## WZn4O7 [F-43m], ε_biax = -1% in the (111) plane
LDA results
cell volume per atom: 12.2 Å³ per atom

## GaSb3As4 [R3m], constrained to the GaAl3As4 lattice
LDA results
calculated energy band gap: 0.00 eV

## ordered GaSe0.25S0.75 [Pm]
HSE06@PBE results
calculated energy band gap: 2.58 eV

## Cs2Al2Br3Cl3 [Fmm2]
PBEsol results
ΔHf: -1.47 eV/atom